Simulation summary

Within PBEsol, stannite-type CZSiS is found to have an absorption edge at α = 10 μm⁻¹ of 2.553 eV, a reflectivity R(λ = 589 nm) of 27.86 %, a refractive index n (λ = 589 nm) of 3.224, a k at 589 nm of 0.185, a refractive index n (λ = 193 nm) of 2.513 and a k at 193 nm of 1.800.

Within r2SCAN+D3(BJ), InSbSSe2 in P3m1 (-1% [11-20] uniaxial strain) is found to have an absorption edge at α = 10 μm⁻¹ of 1.771 eV, a reflectivity R(λ = 589 nm) of 47.91 %, a refractive index n (λ = 589 nm) of 4.663, a k at 589 nm of 1.933, a refractive index n (λ = 193 nm) of 1.061 and a k at 193 nm of 1.658.